crystal & space group & method & V/N [Å³ per atom] \\
\hline
Y3AuZn2 & P-3m1 & r2SCAN & 22.8 \\
hafnium molybdenum germanide Hf$_{4}$MoGe$_{3}$ & I4/mcm & PET-OMAD-S (machine-learned potential) & 17.5 \\
Sb4SiS8 & F-43m & HSE06 & 25.7 \\
CuGe$_{2}$P$_{3}$ & Imm2 & SevenNet-l3i5 (machine-learned potential) & 19.6 \\